DFT results

Task: estimate the MEAM (force field) result for CoNi2 (P-3m1, No. 164).
Answer: elastic modulus C44 81.24 GPa, ν_VRH 0.307, polycrystalline P-wave velocity 6.118 km s⁻¹, transverse elastic wave velocity in the polycrystal 3.228 km s⁻¹ and Debye temperature from elastic wave velocities 483.5 K

Q: What does bond-order (force field) give for ordered CdSe0.2Te0.8 (R3m, No. 160)?
A: The elastic modulus C44 is 15.43 GPa.

Task: estimate the PET-OMAD-S (machine-learned potential) result for In2Ga2SbAsBi2 (R3m, No. 160).
Answer: elastic modulus C44 16.71 GPa, ω_max(Γ) of the simulation cell 225.5 cm⁻¹ and mixing enthalpy with respect to R3m InGaSbBi and R3m InGaAsBi 5.379 meV atom⁻¹

Task: estimate the SevenNet-l3i5 (machine-learned potential) result for Ga3NPAs (P3m1, No. 156).
Answer: elastic modulus C44 29.35 GPa

Task: estimate the PET-OMat-S+D3(BJ) (machine-learned potential) result for ordered InSe0.5S0.5 (P-3m1, No. 164).
Answer: elastic modulus C44 11.86 GPa

Q: What does PET-MAD-S 1.6 (machine-learned potential) give for Na2VBiO6 (R3, No. 146)?
A: The elastic modulus C44 is 27.12 GPa, the ω_max(Γ) of the simulation cell is 712.7 cm⁻¹, the ν_VRH is 0.295, the polycrystalline P-wave velocity is 4.912 km s⁻¹, the transverse elastic wave velocity in the polycrystal is 2.647 km s⁻¹ and the Debye temperature from elastic wave velocities is 377.1 K.

Q: What does PET-OMat-S (machine-learned potential) give for PdNiSeTe (P3m1, No. 156)?
A: The elastic modulus C44 is 13.13 GPa, the ν_VRH is 0.423, the polycrystalline P-wave velocity is 3.855 km s⁻¹, the transverse elastic wave velocity in the polycrystal is 1.404 km s⁻¹ and the Debye temperature from elastic wave velocities is 178.8 K.

Q: What does PBE give for YSc2N3 (P-3m1, No. 164) (remark: doubtful)?
A: The elastic modulus C44 is 133.1 GPa, the ν_VRH is 0.200, the polycrystalline P-wave velocity is 8.629 km s⁻¹, the transverse elastic wave velocity in the polycrystal is 5.283 km s⁻¹ and the Debye temperature from elastic wave velocities is 746.5 K.

Task: estimate the PET-OMat-S (machine-learned potential) result for CaSiGe (R3m, No. 160).
Answer: elastic modulus C44 39.77 GPa, ν_VRH 0.192, polycrystalline P-wave velocity 5.705 km s⁻¹, transverse elastic wave velocity in the polycrystal 3.522 km s⁻¹ and Debye temperature from elastic wave velocities 403.9 K

Q: What does MACE-MPA-0 (machine-learned potential) give for NiZnAl4 (I422, No. 97)?
A: The elastic modulus C44 is 35.54 GPa, the ν_VRH is 0.329, the polycrystalline P-wave velocity is 6.177 km s⁻¹, the transverse elastic wave velocity in the polycrystal is 3.121 km s⁻¹ and the Debye temperature from elastic wave velocities is 422.3 K.

Task: estimate the SevenNet-0 (machine-learned potential) result for SnSi2Ge3 (I-4m2).
Answer: elastic modulus C44 18.44 GPa

Task: estimate the Stillinger-Weber (force field) result for HgZn2SeTe2 (P3m1).
Answer: elastic modulus C44 19.31 GPa, ν_VRH 0.340, polycrystalline P-wave velocity 3.484 km s⁻¹, transverse elastic wave velocity in the polycrystal 1.715 km s⁻¹ and Debye temperature from elastic wave velocities 188.9 K